Calculated properties

## Ce-doped polar orthorhombic ZrO2 (Pca2₁) with Ce on 6.25% of cation sites, (111) thin film, in-plane biaxial strain +1%, one Zr30Ce2O64 quasirandom supercell, homogeneous ferroelectric switching along the polar/spacer layer-exchange path
r2SCAN+rVV10 results
volume per cation at the transition state: 34.68 Å^3
calculated band gap E_g (at the transition state): 2.6 eV

## gaseous Co(C9H18N)4 (C9H18N has SMILES CC(C)(C)C(=[N-])C(C)(C)C), from the crystal with space group P-1, 2 formula units per primitive cell
rev-vdW-DF2 results
permanent electric dipole moment (μ): 0.00 D
average Co-N bond distance: 1.793 Å